Simulation summary

With r²SCAN, we obtain for Eu2O2Te (#139) a per-atom electron population of the occupied Te(5s) states of 1.7, a barycentre of the filled part of the Te 5s band referenced to the Fermi energy of -10.23 eV, a per-atom electron population of the occupied Te(5p) states of 4.4 and a barycentre of the filled part of the Te 5p band referenced to the Fermi energy of -1.63 eV.
With r²SCAN+U+rVV10, we obtain for KAgMoBr6 (C2/c) a per-atom electron population of the occupied Br(4p) states of 5.4 and a Br 4p-band center vs. VBM (occupied states) of -1.97 eV.